Within AM05, B_C in Si3C (space group R-3m) (1 in 8) (remark: doubtful: it includes the strain energy of another functional's geometry) is found to have a ΔE_sub of -0.89 eV.
Within PBE+D3(BJ), S_N in willemite-II silicon nitride (1 in 16) (remark: doubtful: it includes the strain energy of another functional's geometry) is found to have a ΔE_sub of 5.11 eV.